formula; space group; functional; remark; result
ordered Li0.5Rb0.5NaS; No. 99; AM05; -; directionally averaged hole effective mass (harmonic mean) 0.924 m0
AlAgGeSe2S2; No. 5; TM; doubtful; directionally averaged hole effective mass (harmonic mean) 1.149 m0
Ba2AsTaO6; Fm-3m; r2SCAN+rVV10; -; directionally averaged hole effective mass (harmonic mean) 0.322 m0
PtSn3S6Se2; No. 156; vdW-DF-cx; doubtful: the gap is so narrow that the bands may be inverted; directionally averaged hole effective mass (harmonic mean) 1.599 m0
BeZnS2; P3m1; WC; -; directionally averaged hole effective mass (harmonic mean) 0.544 m0
ordered Hg0.25Mg0.75Te0.75Se0.25; No. 160; r2SCAN; -; "directionally averaged hole effective mass (harmonic mean) 0.346 m0; highest zone-center phonon frequency of the computed cell 287.5 cm⁻¹; mixing enthalpy with respect to P-43m HgMg3Se4 and P-43m HgMg3Te4 9.691 meV atom⁻¹"
GeTiN2O; I4mm; r2SCAN; -; directionally averaged hole effective mass (harmonic mean) 0.633 m0
Rb4HgP2; R-3m; r2SCAN+SOC; -; directionally averaged hole effective mass (harmonic mean) 2.054 m0
AuBr; No. 141; PBEsol; -; "directionally averaged hole effective mass (harmonic mean) 0.393 m0; second-order elastic constant C11 20.30 GPa; second-order elastic constant C12 9.85 GPa; second-order elastic constant C13 13.54 GPa; second-order elastic constant C33 35.57 GPa"
ordered Al0.25In0.75Se2; No. 8; r2SCAN+D3(BJ); -; "directionally averaged hole effective mass (harmonic mean) 0.598 m0; highest zone-center phonon frequency of the computed cell 315.5 cm⁻¹"
Ba4H4IBr3; No. 107; SCAN; -; directionally averaged hole effective mass (harmonic mean) 0.890 m0
Cd2GeTe4; I-4; SCAN; -; directionally averaged hole effective mass (harmonic mean) 0.212 m0
BiTeF; P3m1; rVV10; -; "directionally averaged hole effective mass (harmonic mean) 0.418 m0; shear modulus (VRH average) 15.21 GPa; polycrystalline Young's modulus (Hill) 40.10 GPa; second-order elastic constant C11 91.02 GPa; second-order elastic constant C12 38.21 GPa"
Al2Ga2BP5; No. 160; r2SCAN; -; directionally averaged hole effective mass (harmonic mean) 0.289 m0
Pb2MgSSe2; No. 164; r2SCAN; -; directionally averaged hole effective mass (harmonic mean) 0.210 m0
CaFr2H4; No. 139; PBEsol; -; "directionally averaged hole effective mass (harmonic mean) 0.767 m0; shear modulus (VRH average) 10.99 GPa; polycrystalline Young's modulus (Hill) 27.02 GPa; second-order elastic constant C11 37.32 GPa; second-order elastic constant C12 8.89 GPa"
Zn4Cd3Se7; No. 146; PBEsol; -; "directionally averaged hole effective mass (harmonic mean) 0.183 m0; shear modulus (VRH average) 21.95 GPa; polycrystalline Young's modulus (Hill) 58.57 GPa; second-order elastic constant C11 93.60 GPa; second-order elastic constant C12 43.80 GPa"
AgCs2Cl7; No. 139; r2SCAN; doubtful; directionally averaged hole effective mass (harmonic mean) 1.109 m0
CsGaSbH; P3m1; r2SCAN+D4; -; directionally averaged hole effective mass (harmonic mean) 0.131 m0
CaTeF6; No. 12; r2SCAN; doubtful; directionally averaged hole effective mass (harmonic mean) 1.454 m0
SrRbSb; No. 129; HLE17; -; directionally averaged hole effective mass (harmonic mean) 1.344 m0
PbSrF6; No. 225; WC; doubtful; directionally averaged hole effective mass (harmonic mean) 5.774 m0
TeAsBr; No. 156; HLE17; -; directionally averaged hole effective mass (harmonic mean) 0.869 m0
CaS3; Aea2; PBEsol; -; "directionally averaged hole effective mass (harmonic mean) 0.606 m0; highest zone-center phonon frequency of the computed cell 479.6 cm⁻¹"
ordered Mg0.2Zn0.8O; No. 87; PBEsol; doubtful; directionally averaged hole effective mass (harmonic mean) 0.952 m0
MgRb2CsCl5; No. 71; TASK; doubtful; directionally averaged hole effective mass (harmonic mean) 3.787 m0
Cs2Y2S3Te; P3m1; rev-vdW-DF2; -; directionally averaged hole effective mass (harmonic mean) 0.465 m0
ordered Mg0.5Cd0.5AgScTe3; No. 1; LDA; doubtful; directionally averaged hole effective mass (harmonic mean) 0.931 m0
PrSeF; P4/nmm; mBEEF; doubtful: the gap is so narrow that the bands may be inverted; directionally averaged hole effective mass (harmonic mean) 3.264 m0
ordered ZnSe0.25S0.5Te0.25; No. 82; r2SCAN; -; "directionally averaged hole effective mass (harmonic mean) 0.386 m0; highest zone-center phonon frequency of the computed cell 302.3 cm⁻¹; mixing enthalpy with respect to I-42m Zn4Se3Te and I-42m Zn4S3Te -1.346 meV atom⁻¹"
ordered YSc0.5In0.5N2; No. 99; r2SCAN; -; directionally averaged hole effective mass (harmonic mean) 0.402 m0
Ga2SiTe; No. 122; PBEsol+D3; -; "directionally averaged hole effective mass (harmonic mean) 0.139 m0; shear modulus (VRH average) 32.27 GPa; polycrystalline Young's modulus (Hill) 82.18 GPa; second-order elastic constant C11 88.94 GPa; second-order elastic constant C12 46.60 GPa"